DFT results

PBEsol on r²SCAN geometries predicts that a recoiling Sb atom in AlSb [F-43m] (bonded to 4 Al, 144-atom cell at 0 K, kicked along [-0.08 -1 -0.75], 33° from pointing at a bonded neighbour, on a line that passes 0.7 Å from the Sb atom 4.3 Å ahead, one trajectory after a recoil of 24.8 eV) (remark: not checked against measurements) has an energy stored in the relaxed damage of 3.15 eV.
PBEsol on r²SCAN geometries gives the B recoil in cubic BN [#216] (PKA coordinated by 4 N, 184-atom supercell, 0 K, recoil direction [-1 -0.72 0.65], 11° from the direction to a bonded neighbor, impact parameter 0.3 Å with the N atom 1.5 Å ahead, single trajectory, PKA energy 35.7 eV) (remark: not checked against measurements) an energy stored in the relaxed damage of 13.91 eV.
r²SCAN molecular dynamics predicts that the In recoil in GaInAs2 (ZB with CuAu ordering, 4 As nearest neighbours, 144-atom cell, 0 K, PKA direction ~3° off [001], 50° off the nearest-neighbour bond, straight-line miss distance 2.0 Å at the As atom 1.7 Å ahead) (remark: not checked against measurements) has an energy stored in the relaxed damage (after a recoil of 18.8 eV) of 5.24 eV and an energy stored in the relaxed damage (after a recoil of 20.6 eV) of 5.24 eV.
RPBE on r²SCAN geometries predicts that a recoiling N atom in GaN [P63mc] (wurtzite structure, bonded to 4 Ga, 192-atom cell at 0 K, kicked along [-0.79 -0.21 1 -0.34], 40° from pointing at a bonded neighbour, on a line that passes 1.2 Å from the Ga atom 1.5 Å ahead, one trajectory after a recoil of 42.8 eV) (remark: not checked against measurements) has an energy stored in the relaxed damage of 7.57 eV.
r²SCAN molecular dynamics predicts that a recoiling Si atom in SiO2 (α-quartz structure, bonded to 4 O, 180-atom cell at 0 K, kicked about 3° off [11-20], 56° from pointing at a bonded neighbour, on a line that passes 0.3 Å from the Si atom 4.9 Å ahead) (remark: not checked against measurements) has an energy stored in the relaxed damage (after a recoil of 35.7 eV) of 6.78 eV, an energy stored in the relaxed damage (after a recoil of 39.1 eV) of 9.45 eV and an energy stored in the relaxed damage (after a recoil of 42.8 eV) of 16.54 eV.
RPBE on r²SCAN geometries predicts that a recoiling Se atom in WSe2 (2H polytype, bonded to 3 W, 150-atom cell at 0 K, at r2SCAN+rVV10's lattice, kicked about 3° off the line of one of its bonds, away from that neighbour, 98° from pointing at a bonded neighbour, 133° from the c axis, on a line that passes 2.3 Å from the Se atom 3.0 Å ahead, one trajectory after a recoil of 10.9 eV) (remark: not checked against measurements) has an energy stored in the relaxed damage of 6.66 eV.
PBEsol on r²SCAN geometries predicts that the As recoil in cubic AlAs [#216] (E_PKA = 11.9 eV, single run, coordination 4 Al, 144-atom box, 0 K, recoil angle ≈3° to [-1-1-1] and 3° to a PKA-to-neighbor bond vector, impact parameter b = 0.1 Å for Al 2.5 Å ahead) (remark: not checked against measurements) has an energy stored in the relaxed damage of 4.61 eV.
RPBE on r²SCAN geometries gives a recoiling Ga atom in GaSb [F-43m] (bonded to 4 Sb, 144-atom cell at 0 K, kicked about 3° off [110], 38° from pointing at a bonded neighbour, on a line that passes 0.2 Å from the Ga atom 4.3 Å ahead, one trajectory after a recoil of 8.29 eV) (remark: not checked against measurements) an energy stored in the relaxed damage of 3.13 eV.
HSE06 on r²SCAN geometries predicts that the Te recoil in Sb2Te3 (tetradymite-type (R-3m), 3-fold Sb coordination of the PKA, 140 atoms, 0 K, r2SCAN+rVV10 lattice constants, PKA launched ~3° from the reversed direction of one bond, 86° from the nearest PKA→neighbour bond vector, polar angle 122° from c, passing 1.2 Å from the Te atom 3.7 Å along its path, one run with E_PKA = 11.9 eV) (remark: not checked against measurements) has an energy stored in the relaxed damage of 2.81 eV.
HSE06 on r²SCAN geometries predicts that the O recoil in ZnGaInO4 (layered, Ga/Zn-ordered structure, axes b < a < c, bonded to 3 In and 1 Zn, 182-atom cell at 0 K, kicked about 3° off [010], 43° from pointing at a bonded neighbour, on a line that passes 0.2 Å from the O atom 3.3 Å ahead, one trajectory after a recoil of 14.3 eV) (remark: not checked against measurements; may depend on the k-points and the cell's size) has an energy stored in the relaxed damage of 6.33 eV.
DFT-r2SCAN gives the P recoil in cubic GaP [#216] (PKA coordinated by 4 Ga, 144-atom supercell, 0 K, recoil direction [-0.2 -1 -0.57], 29° from the direction to a bonded neighbor, impact parameter 1.1 Å with the Ga atom 2.1 Å ahead, single trajectory, PKA energy 20.6 eV) (remark: not checked against measurements) an energy stored in the relaxed damage of 4.30 eV.
PBEsol on r²SCAN geometries predicts that a recoiling O atom in HfO2 (monoclinic baddeleyite structure, axes a < b < c, β = 99°, bonded to 4 Hf, 192-atom cell at 0 K, kicked along [-0.2 -0.29 -1], 33° from pointing at a bonded neighbour, on a line that passes 0.9 Å from the O atom 2.5 Å ahead, one trajectory after a recoil of 42.8 eV) (remark: not checked against measurements) has an energy stored in the relaxed damage of 5.52 eV.
HSE06 on r²SCAN geometries gives a recoiling Al atom in AlN [P63mc] (wurtzite structure, bonded to 4 N, 192-atom cell at 0 K, kicked about 3° off [10-10], 59° from pointing at a bonded neighbour, on a line that passes 0.5 Å from the N atom 3.6 Å ahead, one trajectory after a recoil of 97.2 eV) (remark: not checked against measurements) an energy stored in the relaxed damage of 11.37 eV.